Calculated properties

When AlSb (+2.4% biaxial strain parallel to (111), zero out-of-plane strain) is calculated with PBEsol (remark: doubtful), the ε∞ (isotropic average) is 12.70 and the directionally averaged long-wavelength refractive index is 3.564. Experiment gives unstrained AlSb (F-43m) a refractive index of 3.4 (approximate). Experiment gives unstrained AlSb (cubic, F-43m) an electronic permittivity of 9.88.
When AlN is calculated with HSE06@PBE, the calculated band gap Eg is 5.5 eV. Experiment gives it a band gap of 6.2 eV (2H, 300 K).